LDA on r2SCAN+rVV10 geometries gives a free-standing (010) film of 6 cation layers cut from polar orthorhombic (Pca21) HfO2 (polar axis c, 2×1 cell, bare, doped with 1 Ti for Hf per 53 Å² cell, dopants in the second cation layer at the face with the higher vacuum level before doping) (remark: the same calculation in r2SCAN+rVV10 missed its lab check) a segregation energy from the film's middle (negative if favorable) of -0.403 eV per Ti.